* p(2×2)-O/Ir(111) (0.25 ML, fcc hollow), surface Ir atom (bonded to 9 Ir, and to O of the adsorbate; 1.2 Å below the adsorbate-free surface's top heavy atom; one of 2 alike) beside intact adsorbed RuO4, at a coverage of 0.98/nm²: RPBE ΔSCF on r²SCAN+rVV10 geometries (remark: its lab check passed, but had no case like this; a bond of the surface opens) Ir 4f7/2 core-level binding energy (CLBE, Fermi-level reference, aligned to one measured peak) 60.78 eV, Ir 4f7/2 chemical shift referenced to the substrate's own Ir 4f7/2 line -0.03 eV